{"formula": "KCu2InF8", "sg": "No. 97", "xc": "r²SCAN+U", "formation energy from the elements [eV per atom]": -2.4}
{"formula": "C7H14BrNO", "sg": "P-1", "xc": "r²SCAN+rVV10", "mean atoms-in-molecules (AIM) charge on C [e]": 0.23, "mean atoms-in-molecules (AIM) charge on H [e]": 0.10, "mean atoms-in-molecules (AIM) charge on O [e]": -1.12, "mean atoms-in-molecules (AIM) charge on N [e]": -1.07, "mean atoms-in-molecules (AIM) charge on Br [e]": -0.75}
{"formula": "Na3Gd(CO3)3", "sg": "No. 40", "xc": "DFT (r2SCAN)", "modulus of rigidity [GPa]": 32.6, "elastic modulus (E) [GPa]": 84.5, "Poisson's ratio ν": 0.29, "ρ [g/cm³]": 3.51, "bulk modulus [GPa]": 66.5, "A^U": 0.50}
{"formula": "SrPH", "sg": "No. 11", "xc": "DFT (r2SCAN)", "atomic volume [A^3/atom]": 21}
{"formula": "Ba2PdIn7", "sg": "No. 115", "xc": "DFT (r2SCAN)", "ρ [g/cm³]": 6.85}
{"formula": "C2H6NO4RbS2", "sg": "No. 14", "xc": "hybrid DFT (HSE06)", "theoretical E_gap [eV]": 7.1}
{"formula": "Yb2AmSbO6", "sg": "No. 14", "xc": "DFT (r2SCAN)", "formation energy from the elements [eV per atom]": -2.7}
{"formula": "CsVO(SO4)2", "sg": "No. 14", "xc": "DFT (r2SCAN)", "slope of Eg versus pressure [meV/GPa]": 40.5, "theoretical ∂Eg/∂(ln V) [eV]": -0.97, "theoretical derivative of the smallest direct gap with respect to ln V [eV]": -0.96, "bulk modulus [GPa]": 23.9}